* AlInMg₃ (#62): r²SCAN elastic constant C44 25.6 GPa, elastic constant C55 29.9 GPa, elastic constant C66 27.8 GPa
* ScHf2N2 (Immm): r²SCAN elastic constant C11 356 GPa, elastic constant C12 86.0 GPa, elastic constant C13 79.8 GPa, elastic constant C22 461 GPa, elastic constant C23 108 GPa, elastic constant C33 277 GPa
* WZnCa₂O₆ (#12): r²SCAN elastic constant C46 8.9 GPa
* CoCu₂F₈ (#2): r2SCAN+U+rVV10 elastic constant C11 131 GPa, elastic constant C12 49.8 GPa, elastic constant C13 69.6 GPa, elastic constant C22 75.5 GPa, elastic constant C23 49.3 GPa, elastic constant C33 127 GPa
* NbLaO₄ (#141): r²SCAN elastic constant C11 199 GPa, elastic constant C12 48.9 GPa, elastic constant C13 76.2 GPa, elastic constant C33 253 GPa, elastic constant C44 31.7 GPa, elastic constant C66 9.8 GPa
* InZnCuY (#216): r²SCAN elastic constant C11 128 GPa, elastic constant C12 64.1 GPa, elastic constant C44 49.9 GPa
* Y4AuGa3 (Pmm2): r²SCAN elastic constant C11 101 GPa, elastic constant C12 69.6 GPa, elastic constant C13 45.8 GPa, elastic constant C22 123 GPa, elastic constant C23 44.6 GPa, elastic constant C33 139 GPa
* Ti₂Y₂KO₅S₂ (#123): r²SCAN elastic constant C11 181 GPa, elastic constant C12 44.9 GPa, elastic constant C13 37.8 GPa, elastic constant C33 125 GPa, elastic constant C44 9.3 GPa, elastic constant C66 67.9 GPa
* SnLaO (#129): r²SCAN elastic constant C11 114 GPa, elastic constant C12 44.5 GPa, elastic constant C13 43.1 GPa, elastic constant C33 113 GPa, elastic constant C44 17.2 GPa, elastic constant C66 51.6 GPa
* Ni₄Mn₃Zr₂ (#12): r²SCAN elastic constant C44 83.1 GPa, elastic constant C55 30.5 GPa, elastic constant C66 67.0 GPa, elastic constant C15 -16.6 GPa, elastic constant C25 24.2 GPa, elastic constant C35 6.6 GPa
* GaV₄C₂As (#187): r²SCAN elastic constant C11 339 GPa, elastic constant C12 96.5 GPa, elastic constant C13 143 GPa, elastic constant C33 328 GPa, elastic constant C44 164 GPa
* Al₄Ag₈Sr (#139): r²SCAN elastic constant C11 158 GPa, elastic constant C12 56.4 GPa, elastic constant C13 53.3 GPa, elastic constant C33 154 GPa, elastic constant C44 19.7 GPa, elastic constant C66 29.3 GPa
* Sc4FeIn (C2/c): r²SCAN (remark: elastically unstable) elastic constant C44 16.4 GPa, elastic constant C55 26.6 GPa, elastic constant C66 -13.5 GPa, elastic constant C15 7.5 GPa, elastic constant C25 0.3 GPa, elastic constant C35 -8.9 GPa
* Ba4Mn3TiO12 (R-3m): r2SCAN+U elastic constant C11 253 GPa, elastic constant C12 81.2 GPa, elastic constant C13 64.0 GPa, elastic constant C33 297 GPa, elastic constant C44 54.4 GPa, elastic constant C14 4.4 GPa
* SrYIn (Pnma): r²SCAN elastic constant C11 45.1 GPa, elastic constant C12 23.5 GPa, elastic constant C13 25.1 GPa, elastic constant C22 66.3 GPa, elastic constant C23 32.4 GPa, elastic constant C33 53.9 GPa
* Ti3AsTe3 (P63/m): r2SCAN+rVV10 elastic constant C11 86.9 GPa, elastic constant C12 35.3 GPa, elastic constant C13 29.1 GPa, elastic constant C33 113 GPa, elastic constant C44 48.8 GPa
* La₄SiSeS₂ (#10): r2SCAN+rVV10 elastic constant C44 61.3 GPa, elastic constant C55 61.1 GPa, elastic constant C66 44.7 GPa, elastic constant C15 -25.4 GPa, elastic constant C25 23.6 GPa, elastic constant C35 0.2 GPa
* AlPd₆La₂ (#166): r²SCAN elastic constant C11 177 GPa, elastic constant C12 83.0 GPa, elastic constant C13 93.6 GPa, elastic constant C33 151 GPa, elastic constant C44 32.8 GPa, elastic constant C14 -1.8 GPa
* Hf3Pd4Bi4 (I-42m): r²SCAN elastic constant C11 143 GPa, elastic constant C12 83.9 GPa, elastic constant C13 82.3 GPa, elastic constant C33 143 GPa, elastic constant C44 43.2 GPa, elastic constant C66 50.6 GPa
* Ca₅Si₂N₆ (#12): r²SCAN elastic constant C46 -9.9 GPa
* Mn₂BaF₆ (#162): r2SCAN+U elastic constant C11 87.4 GPa, elastic constant C12 54.5 GPa, elastic constant C13 47.5 GPa, elastic constant C33 66.3 GPa, elastic constant C44 28.8 GPa, elastic constant C15 9.9 GPa
* Y8P4Se3 (C2/m): r²SCAN elastic constant C11 188 GPa, elastic constant C12 26.0 GPa, elastic constant C13 28.2 GPa, elastic constant C22 183 GPa, elastic constant C23 30.8 GPa, elastic constant C33 182 GPa
* Ba₃B₂S₆ (#15): r2SCAN+rVV10 elastic constant C44 19.2 GPa, elastic constant C55 22.0 GPa, elastic constant C66 22.0 GPa, elastic constant C15 3.1 GPa, elastic constant C25 -3.4 GPa, elastic constant C35 1.0 GPa
* La8Co4In (C2/m): r²SCAN elastic constant C46 -0.8 GPa